Computed values

oxygen vacancy near the Al$_{2}$O$_{3}$/Al$_{0.25}$Ga$_{0.75}$N(0001) interface, a-Al$_{2}$O$_{3}$/Al$_{0.25}$Ga$_{0.75}$N(000$\bar{1}$) N-face, interface 2, 1.1 Å into the a-Al$_{2}$O$_{3}$ by TASK (remark: one site in one model; one charge is only metastable; the glass itself may hold the carrier; the defect moves or rebonds away from this site; the same calculation in HSE06 missed its lab check) → (-1/-2) charge transition level above the VBM of Al$_{0.25}$Ga$_{0.75}$N 4.03 eV